Computed values

Calculations on the (001) facet of rock-salt scandium(III) nitride (9.0 Å thin film) with DFT-PBEsol yield a surface energy γ of 1.45 J m-2.